Computed values

According to PBEsol + Boltzmann transport with a constant mean free path, ZrRhGe in Pnma (r2SCAN structure, axes b < a < c) (remark: the same calculation in r2SCAN missed its lab check) has an ordinary R_H (B ∥ a, B → 0, 295 K) of -0.902 ×10⁻¹⁰ m³/C, a 295 K ordinary Hall coeff. (low field, B along b, − for electrons, + for holes) of 1.86 ×10⁻¹⁰ m³/C, an ordinary weak-field Hall coefficient at 295 K with the field along the c axis (negative for electron-like carriers) of 1.80 ×10⁻¹⁰ m³/C and an ordinary Hall coefficient R_0 in the weak-field limit at 295 K, averaged over directions (negative for electron-like carriers) of 0.920 ×10⁻¹⁰ m³/C.

At the r²SCAN+rVV10 level, one Pt atom on free-standing monolayer 1H-MoS2 with one S vacancy in the top face, under 6% biaxial tensile strain (as adsorbed, bottom-side approach) shows a QTAIM charge of Pt of -0.17 e, a Hirshfeld spin moment of Pt of 0.10 μB, a N↑ − N↓ of 2 μB, a shortest Pt–S distance d_min of 2.35 Å and a shortest Pt–Mo distance d_min of 2.56 Å.

According to BEEF-vdW on rescaled rev-vdW-DF2 geometries, N out-diffusion at the Ru(10-10) surface (nitrogen at 1.4 atoms per nm², moving from its lowest energy minimum at depths of 2.15 to 4.3 Å to its lowest at depths up to 2.15 Å) has an overall classical barrier height (ZPE excluded) of 1.17 eV.

At the HSE06 level, substitutional rhenium on the molybdenum sublattice of a suspended 2H-MoS2 monolayer at 2% compressive biaxial strain (remark: such sites, shapes and spins missed their lab check) shows a net spin polarization N_↑ − N_↓ in the -1 charge state of 0.0 μB, a shortest Re–S bond length, charge state -1 of 2.32 Å and a Bader charge of Re for the defect in charge state -1 of 0.97 e.

At the PBE0-D3(BJ)/SMD//B3LYP-D4 level, the aqueous cleavage of the Si-N bond of Si(NHSiH3)3-NH2 (a cluster model of silicon nitride) by H2F3⁻ (3 further explicit waters, etchant at 1 mol/L, associative path) (remark: this method missed its lab check; ωB97M-V's Si-N barriers are far below those from measured etch rates) shows a maximum Gibbs energy rise from the reactants or any minimum to a later transition state at 25 °C of 31.0 kJ/mol and a log10 of the per-bond transition state theory rate in s⁻¹ at 25 °C in 1 M etchant of 7.4.

According to CCSD(T)//ωB97X-D3(BJ), the gas-phase dissociation CrF → Cr + F (remark: not checked against measurements) has a bond dissociation energy at 0 K of 5.04 eV.

At the HSE06 level, P migration by the interstitial mechanism in zinc-blende AlAs in F-43m (path: the lowest for long-range travel, charge +1) (remark: a rival form or path lies close; a doubtful electronic state; not checked against measurements) shows a ΔP_min, lowest principal value of the transition-state elastic dipole tensor less the orientational average of the ground-state one (P > 0 for expansion) of -5.1 eV, an intermediate principal value of the saddle-point elastic dipole tensor relative to the orientation-averaged ground state (positive = expansive) of -2.9 eV and a max. principal value of the migration dipole tensor, transition state minus orientational average of the ground state (> 0 for expansion) of 8.1 eV.

At the HSE06+rVV10 on r²SCAN+rVV10 geometries level, a single Li adatom on freestanding 1H-MoS2 monolayer with a vertical O_S + O_S substitutional pair (adsorbed state, 81-atom supercell of the sheet) (remark: the spin state depends on the k-mesh) shows a HOMO level, with the atom-side vacuum level as zero of -4.27 eV and an energy of the lowest unoccupied state referenced to the atom-side vacuum level of -3.95 eV.

According to DD-PBE0 on r²SCAN geometries, one extra Cu atom in organosilicate glass (SiCOH) with a 1:1 methyl:Si ratio (q = 0 e, averaged over the simulation cells) (remark: not checked against measurements; the glass is a bond-switching model; charge or spin leaves the guest in some cells; a lower path may be missing) has a diffusion barrier for 10 Å of travel starting at the global-minimum site of 1.45 eV.

According to HSE06 on r²SCAN geometries, an O atom (neighbours Ga at 1.90 Å (which has 4 O), Zn at 2.02 Å (5 O), Zn at 2.07 Å (4 O), Zn at 2.10 Å (5 O); 3.96 Å from the defect) at an O vacancy (charge 0; the missing O was bonded to 1 In, 1 Ga and 1 Zn; nearest metals Ga at 1.4 Å, Zn at 1.5 Å, In at 2.8 Å, Ga at 3.3 Å and Zn at 3.5 Å) in amorphous In-Ga-Zn oxide (In:Ga:Zn = 1:1:4) (remark: such values missed their lab check; a learned potential made the glass) has an oxygen-17 quadrupolar coupling C_Q of 2.06 MHz and a quadrupolar asymmetry of 0.70.

According to r²SCAN+rVV10//rev-vdW-DF2, the surface reaction CH2C(O)O* + O* ⟶ CHC(O)O* + OH* on the Ir(211) slab (remark: the same calculation in rev-vdW-DF2 missed its lab check) has an activation energy E_a (reference: reactants adsorbed separately) of 1.84 eV.

According to r²SCAN-D4//ωB97X-D3(BJ), the dissociative attachment of a free electron to P(O)H2 (gas phase, products P(O)H⁻ and H) (remark: not checked against measurements) has a 0 K thermochemical threshold energy of 1.05 eV.

According to r²SCAN+rVV10, O-deficient, Al-doped monoclinic Hf0.5Zr0.5O2 (P21/c), 12.5% of cation sites holding Al and 3.12% of O sites empty for charge neutrality (ε_xx = ε_yy = +2% referred to the polar phase's (001) plane, this phase's own lowest-energy orientation, one SQS realization, Hf14Zr14Al4O62) has an Al effective coordination number of 5.3, a mean bond length of aluminum atoms of 1.905 Å, a Hf effective coordination number of 6.4, a mean bond length of hafnium atoms of 2.111 Å, a Zr effective coordination number of 6.4 and a mean bond length of zirconium atoms of 2.126 Å.

At the HSE06 on r²SCAN+rVV10 geometries level, the 180° ferroelectric domain wall on (100) in tetragonal KNbO3 (at -1% biaxial strain perpendicular to the polar axis) (remark: not checked against measurements; the path didn't fully converge; may not be converged with the cell's length) shows an activation energy per unit area for moving the entire domain wall one step of 125.0 mJ/m².

According to RPBE, Cl at the Σ7 (321)[-111] symmetric tilt grain boundary in fcc Rh (one solute atom per 0.81 nm²) (remark: the same calculation in r2SCAN missed its lab check) has a min E_seg vs. substitutional solute in bulk Rh (E_seg < 0: segregation favored) of -1.46 eV.

At the r²SCAN+rVV10 level, the etch step (*N)2(*NH)SiF + H2O(g) → (*N)2SiF(OH)···*NH2 (H2O adding across the Si-N back bond (to *NH)) on β-Si3N4(0001) with 6.0 NH2 and 6.0 NH per nm² (1.50 nm² cell) (remark: not checked against measurements) shows an adsorption energy E_ads prior to reaction, with negative values for exothermic adsorption of -0.44 eV and a ΔE from the separated reactants to the product of 0.54 eV.

At the r²SCAN level, an interstitial O solute at the symmetric Σ5 (310) grain boundary with tilt axis [001] in CsCl-structure NiAl (segregant areal density 1.29 nm^-2) (remark: not checked against measurements) shows a ΔE_seg, most stable site, referenced to the like site in bulk NiAl (negative for binding) of -2.10 eV.

At the HSE06 level, Si on Hf's site in a stack of monoclinic HfO2(010) between W(110) electrodes (2.8 Å from the electrode's outer plane at interface 1, at a site bonded to 5 O, 9.4×10¹³ per cm²) (remark: one site in one model; includes another atom's leaving its site) shows a Bader electron transfer from the defect to the electrode of -0.67 and a Bader charge of the Si atom of 2.24 e.

At the PBEsol + Boltzmann transport with a constant mean free path level, orthorhombic LaPd in Cmcm, #63 (at the r2SCAN equilibrium geometry, lattice constants ordered a < c < b) (remark: the same calculation in r2SCAN missed its lab check) shows an apparent charge-carrier density from the modulus of the mean Hall constant at 295 K of 18.8 ×10²² cm⁻³ and a Hall mobility at 295 K divided by the mean free path in nm of 0.266 cm² V⁻¹ s⁻¹.

At the r²SCAN ΔSCF on HSE06+D3(BJ) geometries level, a Se atom (bonded to 3 W at 2.49 to 2.54 Å; 3.1 Å from the defect's centre; 1.7 Å into the monolayer WSe2 from the interface) at a Se vacancy (charge 0; 1.6 Å into the monolayer WSe2 from the interface) in a stack of amorphous HfO2 on single-layer WSe2 (remark: atoms' shifts narrowly missed their lab check; one small model of the interface) shows a core-level Se 3d binding-energy shift (relative to the mean line inside the monolayer WSe2 without the defect) of -0.03 eV.

At the HSE06-D3(BJ)//r²SCAN+rVV10 level, the etch step CCl4(g) → CCl3 (on 1 Ge) + Cl (on 1 Ge) (CCl4 breaking its C-Cl bond) on clean Ge(100)-p(2×2) with buckled dimers (surface area of 1.28 nm² per cell) (remark: not checked against measurements) shows an activation barrier relative to the adsorbed state of 0.43 eV, an E_TS relative to the separated reactants of -0.14 eV, an activation energy of the reverse reaction of 2.83 eV and a largest cumulative energy rise between any state and a later one on the reaction pathway of 0.43 eV.

At the r²SCAN-D4//ωB97X-D3(BJ) level, the gas-phase dissociative ionization e⁻ + Ta(NtBu)(NH2)2 → Ta(NtBu)(NH2)⁺ + NH2 + 2 e⁻ (remark: not checked against measurements) shows a 0 K thermochemical threshold energy of 10.65 eV.

According to HSE06 on r²SCAN geometries, the coherent twin interface on the (111) plane in cubic InAs in F-43m, #216 (rotational twin, 3% compressive strain normal to the plane, including the work against the corresponding constant stress) has a potential energy offset for electrons across the fault, cation-face side minus anion-face side of 0.019 eV.

At the DD-PBE0 on HSE06 geometries level, B_Si-Sn_Si in α-quartz SiO2 in P3_221, #154 (charge 0, spin 1/2, about C1 symmetry, nucleus: O with 1 B at 1.50 Å and 1 Sn at 1.97 Å, with the most spin) (remark: the sign means little, as η is near 1) shows a C_Q(¹⁷O) of 7.61 MHz.